First-principles data

According to r2SCAN on HSE06 geometries, P on N's site next to interstitial F in wurtzite GaN in P63mc (charge 0, spin 1/2, about Cs symmetry, nucleus: Ga with 4 N at 1.96 to 2.01 Å and 1 F at 2.08 Å, 3.75 Å from the atom with the most spin, mean of 2 alike) (remark: this charge is never the stable one) has a C_Q(⁶⁹Ga) of -5.04 MHz and a Voronoi spin population of the atom of -0.001 electrons.